Simulation summary

- BiF$_5$ (I4/m): r2SCAN+rVV10 vibrational free energy (50 K) 48 meV/atom, vibrational free energy (100 K) 45 meV/atom, vibrational free energy (200 K) 28 meV/atom, vibrational free energy (298 K) 2 meV/atom, vibrational free energy (600 K) -115 meV/atom, vibrational free energy (1000 K) -328 meV/atom
- B$_2$CoMo$_2$ (Immm): r2SCAN meta-GGA vibrational free energy (50 K) 66 meV/atom, vibrational free energy (100 K) 65 meV/atom, vibrational free energy (200 K) 58 meV/atom, vibrational free energy (298 K) 43 meV/atom, vibrational free energy (600 K) -39 meV/atom, vibrational free energy (1000 K) -203 meV/atom
- AlO$_9$V$_3$ (C2/c): r2SCAN meta-GGA vibrational free energy (50 K) 80 meV/atom, vibrational free energy (100 K) 78 meV/atom, vibrational free energy (200 K) 70 meV/atom, vibrational free energy (298 K) 54 meV/atom, vibrational free energy (600 K) -27 meV/atom, vibrational free energy (1000 K) -187 meV/atom
- C$_2$H$_4$O$_2$N$_2$ (P2$_1$/c): r2SCAN+rVV10 vibrational free energy (50 K) 203 meV/atom, vibrational free energy (100 K) 202 meV/atom, vibrational free energy (200 K) 196 meV/atom, vibrational free energy (298 K) 186 meV/atom, vibrational free energy (600 K) 136 meV/atom, vibrational free energy (1000 K) 32 meV/atom